Calculated properties

formula  symmetry  theory  magnetization M [μB/atom]
LiCaTa2O4F  P-6c2  DFT-r2SCAN  0.00
CsZnInAs2  P21/c  HSE06+D3  0.00
WMoSe₃S  Pmn2₁  r²SCAN+rVV10  0.00
MnOs8Cu  P-3m1  DFT-r2SCAN  0.00
Fe₂Pd₃  Cmcm  DFT-r2SCAN  1.51
MnPtO₄  P2/m  DFT-r2SCAN  0.00
Nb2In7N  P-3m1  DFT-r2SCAN  0.00
Sr₄Bi₃Br  Pm3̄m  r²SCAN+rVV10  0.00